Simulation summary

[r2SCAN+rVV10] amorphous HfSiO4, reaction Si-O + HCl → Si-Cl + H-O of one molecule with one Si-O bond, at one 1.65 Å bond picked as typical, with the attacked Si bonded to 4 O, and the leaving O to 1 Si and 2 Hf at angles of 125° and 137° to the bond (remark: this method missed its lab check on reaction energies; a learned potential made the glass; other bonds change too; the search is unsure in glasses with a metal): G(products) − G(reactants) at 25 °C with each gas at 1 bar = 1.49 eV, G(products) − G(reactants) at 400 °C with each gas at 1 bar = 2.07 eV, G(products) − G(reactants) at 900 °C with each gas at 1 bar = 2.81 eV
[r2SCAN+rVV10] amorphous phase of Zr2Al2O7, reaction Al-O + H2 → Al-H + H-O of one molecule with one Al-O bond, scission of one typical 1.83 Å bond, first shell of attacked Al: 5 O, of departing O: 2 Al + 1 Zr, O-centered angles involving this bond 105° and 152° (remark: this method missed its lab check on reaction energies; a learned potential made the glass; other bonds change too; the search is unsure in glasses with a metal): G(products) − G(reactants) at 25 °C with each gas at 1 bar = 2.07 eV, G(products) − G(reactants) at 400 °C with each gas at 1 bar = 2.59 eV, G(products) − G(reactants) at 900 °C with each gas at 1 bar = 3.28 eV